crystal	symmetry	case	method	bulk resistivity at room temperature [μΩ cm]
TaMo2C3	P-6m2	-	DFT (PBEsol)	24
IrRu	Pmmn	-	DFT (r2SCAN)	8
Zr4CN2O	P2/m	-	DFT (r2SCAN)	21
ordered RuGa0.5Al0.5	Fm-3m	constrained to the Co2GaAl lattice	DFT (r2SCAN)	5
CdAg6Al	P4/mmm	-	DFT (PBEsol)	5
MoWAl	Fmm2	-	DFT (r2SCAN)	55
V4CN3	Cmm2	-	DFT (PBEsol)	23
TaNbSi3C5	P3m1	under 4.5 GPa	DFT (PBEsol)	144
YTiPO	P4/nmm	-	DFT (PBEsol)	44
BaNiCu2	R-3m	-	DFT (PBEsol)	12
ordered W0.75Mo0.25C	Amm2	-	DFT (PBEsol)	10
VZrCN	R-3m	constrained to the VTiCN lattice	DFT (r2SCAN)	78
η-Hf3N2	R-3m	-	DFT (r2SCAN)	29
W3TaGeSi7	P4mm	-	DFT (PBEsol)	19
WTiSiGe3	Cm	-	DFT (PBEsol)	14
WPt	P4/nmm	-	DFT (r2SCAN)	13